Calculated properties

crystal, symmetry, system, method, remark, substitution energy E_sub [eV]
AuSnAs, P3m1, "Al substituting for Sn, 1 in 9", BEEF-vdW, doubtful: it includes the strain energy of another functional's geometry, -0.25
Ti2Sn3Se10, P-1, "Sb_Sn defect (site 2 of 2), sublattice concentration 1/6", r2SCAN+D3(BJ), -, 0.37